We ran rev-vdW-DF2//r2SCAN+rVV10 on the etch reaction NiO(s) + 2 HCl(g) + 2 pyridine(g) → NiCl2(py)2(g) + H2O(g) (py = pyridine) of NiO (bulk) in Fm-3m (remark: only r2SCAN+rVV10 has a lab check's verdict; a structure isn't fully relaxed; another spin state is close in energy) and found that its overall reaction energy per atom removed is -1.69 eV.